Pca2₁ HfO2 with 12.5% Nd on cation sites, compensated by vacancies on 3.12% of O sites, zero external stress, single Hf28Nd4O62 SQS cell, lowest-lying free (unconstrained) switching path found, 32-f.u. cell | r²SCAN+rVV10 (remark: not checked against measurements; the polar phase is strongly distorted) | ferroelectric switching energy barrier: 65.0 meV per formula unit
oxygen vacancy with incorporated nitrogen near the interface between amorphous Al2O3 and the amorphous InGaZnO4 beneath it, 6.4 Å deep in a-InGaZnO4, measured from interface 1 | DFT (r2SCAN) (remark: one site in one model; shallow levels aren't counted; includes a wider rearrangement of the stack) | most stable defect charge state with the Fermi energy at the amorphous InGaZnO4 valence-band edge: 3 e | stable defect charge for the Fermi level at the bottom of the conduction band of amorphous InGaZnO4: -1 e